With r2SCAN, we obtain for CrH2 (I4/mmm) an absorptive part ε2 of the interband dielectric function averaged from 800 to 2500 nm of 19. With r2SCAN, we obtain for Pd2CuIn (Pmmn) an absorptive part ε2 of the interband dielectric function averaged from 800 to 2500 nm of 13. Calculations on ScHfAl2 (P4/mmm) with r2SCAN yield an absorptive part ε2 of the interband dielectric function averaged from 800 to 2500 nm of 26. With r2SCAN, we obtain for SnAuAg₂S₄ (#121) an absorptive part ε2 of the interband dielectric function averaged from 800 to 2500 nm of 5.5.